Task: estimate the r2SCAN+U result for rhombohedral CrTa<sub>3</sub>(PO<sub>4</sub>)<sub>6</sub> (R3, rhombohedral).
Answer: conduction-band effective mass parallel to the ab plane 5.8 m0 and m<sub>e</sub>* along c 4.9 m0